isolated H adatom on W(100) / DFT-PBEsol (remark: not checked against measurements) / ΔE_ads from the free atom (negative = exothermic): -3.314 eV
a single Bi adatom on Cu(100) / RPBE (remark: the same calculation in r2SCAN+rVV10 missed its lab check on metal adatoms) / ΔE_ads from the free atom (negative = exothermic): -2.672 eV
a single Mo adatom on Pt(111) under 1.5% of biaxial tension / DFT-PBEsol (remark: the same calculation in r2SCAN+rVV10 missed its lab check on metal adatoms) / ΔE_ads from the free atom (negative = exothermic): -5.811 eV
single Cu adatom on the Al(111) surface whose outermost layer is one-quarter Co / DFT-PBEsol (remark: the same calculation in r2SCAN+rVV10 missed its lab check on metal adatoms; the adatom is partly embedded, or the surface buckles under it; the clean slab's structure differs between functionals; the added element's arrangement is assumed) / ΔE_ads from the free atom (negative = exothermic): -4.924 eV
isolated Ni adatom on Ir(100) / DFT-PBEsol (remark: the same calculation in r2SCAN+rVV10 missed its lab check on metal adatoms; functionals disagree on its spin) / ΔE_ads from the free atom (negative = exothermic): -5.447 eV
single Nb adatom on clean GaN(10-10) / r2SCAN+rVV10 (remark: this method missed its lab check on metal adatoms; the adatom is metastable, as it's lower once it enters or rearranges the surface) / ΔE_ads from the free atom (negative = exothermic): -4.758 eV
isolated In_ad on H:Si(100)-(2×1) (one Si–H bond per dimer atom) / rev-vdW-DF2 (remark: the same calculation in r2SCAN+rVV10 missed its lab check on metal adatoms) / ΔE_ads from the free atom (negative = exothermic): -1.104 eV
adsorbed In monomer on clean W2N(001) in the tetragonal β-Mo2N-type phase / rev-vdW-DF2 (remark: the same calculation in r2SCAN+rVV10 missed its lab check on metal adatoms; the surface is metastable, as it has a lower form) / ΔE_ads from the free atom (negative = exothermic): -3.186 eV
isolated P adatom on Zr(0001) / DFT-PBEsol (remark: not checked against measurements) / ΔE_ads from the free atom (negative = exothermic): -6.098 eV
a single Sn adatom on bare TaC(100) / RPBE (remark: the same calculation in r2SCAN+rVV10 missed its lab check on metal adatoms) / ΔE_ads from the free atom (negative = exothermic): -2.804 eV
a single Co adatom on Ag(111) under 1.5% of biaxial compression / r2SCAN+rVV10 (remark: this method missed its lab check on metal adatoms) / ΔE_ads from the free atom (negative = exothermic): -2.533 eV
single Co adatom on the Ta(110) surface whose outermost layer is one-quarter Ru / RPBE (remark: the same calculation in r2SCAN+rVV10 missed its lab check on metal adatoms; the added element's arrangement is assumed) / ΔE_ads from the free atom (negative = exothermic): -4.001 eV
single nickel atom supported on bare α-Al2O3(0001) / rev-vdW-DF2 (remark: the same calculation in r2SCAN+rVV10 missed its lab check on metal adatoms; the program warned about an electronic state; functionals disagree on its spin) / ΔE_ads from the free atom (negative = exothermic): -1.794 eV
isolated Pt adatom on Rh(111) under 1.5% biaxial compressive strain / DFT-PBEsol (remark: the same calculation in r2SCAN+rVV10 missed its lab check on metal adatoms) / ΔE_ads from the free atom (negative = exothermic): -5.200 eV
single F adatom on clean InAs(110) / rev-vdW-DF2 (remark: not checked against measurements) / ΔE_ads from the free atom (negative = exothermic): -3.618 eV
isolated titanium adatom on the (0001) surface of ruthenium subjected to 1.5% tensile biaxial strain / DFT-PBEsol (remark: the same calculation in r2SCAN+rVV10 missed its lab check on metal adatoms) / ΔE_ads from the free atom (negative = exothermic): -6.814 eV
lone Au adatom on biaxially stretched single-layer WS2 (1.5% tensile strain) / rev-vdW-DF2 (remark: the same calculation in r2SCAN+rVV10 missed its lab check on metal adatoms) / ΔE_ads from the free atom (negative = exothermic): -0.831 eV
single Ga adatom on 4H-SiC(0001) with one H bonded to each top Si atom / DFT-PBEsol (remark: the same calculation in r2SCAN+rVV10 missed its lab check on metal adatoms) / ΔE_ads from the free atom (negative = exothermic): -0.564 eV
isolated Ta adatom on Pd(111) / DFT-PBEsol (remark: the same calculation in r2SCAN+rVV10 missed its lab check on metal adatoms) / ΔE_ads from the free atom (negative = exothermic): -8.183 eV
single H adatom on clean RuAl(110) / rev-vdW-DF2 (remark: not checked against measurements) / ΔE_ads from the free atom (negative = exothermic): -3.074 eV